First-principles data

compound	space group	case	theory	remark	ω_max(Γ) [1/cm]
tetragonal Fe2Mn3	P4/mmm, tetragonal	-	GGA-PBEsol	without LO-TO splitting	291
monoclinic LiSO3F	C2/m, monoclinic	under biaxial strain of +1.5% in the (001) plane	r2SCAN+D3(BJ)	without LO-TO splitting	1340